DFT results

Within HSE06, the Cu_Ti defect in rhombohedral barium metatitanate (remark: this charge state isn't settled) is found to have a shortest Cu–O bond length, q = +1 of 1.98 Å and a displacement of Cu from the lattice site in charge state +1 of 0.29 Å.